{"compound": "Al4GaP4As", "space_group": "#82", "method": "GFN1-xTB (tight binding)", "elastic constant C44 [GPa]": 47.71, "Hill-averaged Poisson ratio": 0.276, "empirical Vickers hardness estimate [GPa]": 5.502, "longitudinal wave speed cL in a polycrystal [km s⁻¹]": 6.380, "isotropic aggregate VS [km s⁻¹]": 3.549, "elastic Debye temperature θD [K]": 422.4}
{"compound": "Co3FeSc2", "space_group": "#166", "method": "SevenNet-l3i5 (machine-learned potential)", "elastic constant C44 [GPa]": 25.26, "Hill-averaged Poisson ratio": 0.359, "longitudinal wave speed cL in a polycrystal [km s⁻¹]": 4.808, "isotropic aggregate VS [km s⁻¹]": 2.253, "elastic Debye temperature θD [K]": 315.8}
{"compound": "In4PSb3", "space_group": "#121", "system": "using the In4AsSb3 cell parameters", "method": "PBEsol", "elastic constant C44 [GPa]": 28.96, "Hill-averaged Poisson ratio": 0.272, "longitudinal wave speed cL in a polycrystal [km s⁻¹]": 3.644, "isotropic aggregate VS [km s⁻¹]": 2.038, "elastic Debye temperature θD [K]": 210.7}
{"compound": "Ge2Sn4Se5Te", "space_group": "P3m1", "method": "PET-OMAD-S (machine-learned potential)", "elastic constant C44 [GPa]": 22.46, "Hill-averaged Poisson ratio": 0.320, "longitudinal wave speed cL in a polycrystal [km s⁻¹]": 3.215, "isotropic aggregate VS [km s⁻¹]": 1.655, "elastic Debye temperature θD [K]": 187.5}
{"compound": "Mg2ScN", "space_group": "R-3m", "system": "on the lattice of Mg2InN", "method": "BEEF-vdW", "elastic constant C44 [GPa]": 19.79, "Hill-averaged Poisson ratio": 0.305, "longitudinal wave speed cL in a polycrystal [km s⁻¹]": 6.341, "isotropic aggregate VS [km s⁻¹]": 3.361, "elastic Debye temperature θD [K]": 430.4}
{"compound": "NiIrGe2Si2", "space_group": "#166", "method": "MACE-MPA-0 (machine-learned potential)", "elastic constant C44 [GPa]": 39.88, "Hill-averaged Poisson ratio": 0.396, "longitudinal wave speed cL in a polycrystal [km s⁻¹]": 4.981, "isotropic aggregate VS [km s⁻¹]": 2.064, "elastic Debye temperature θD [K]": 278.4}
{"compound": "CoRh2Nb", "space_group": "#123", "method": "SevenNet-0 (machine-learned potential)", "elastic constant C44 [GPa]": 66.65, "Hill-averaged Poisson ratio": 0.385, "longitudinal wave speed cL in a polycrystal [km s⁻¹]": 5.649, "isotropic aggregate VS [km s⁻¹]": 2.445, "elastic Debye temperature θD [K]": 340.4}
{"compound": "ZrIn3Bi3Te8", "space_group": "#166", "method": "PBEsol", "elastic constant C44 [GPa]": 32.03, "Hill-averaged Poisson ratio": 0.244, "longitudinal wave speed cL in a polycrystal [km s⁻¹]": 2.941, "isotropic aggregate VS [km s⁻¹]": 1.712, "elastic Debye temperature θD [K]": 175.7}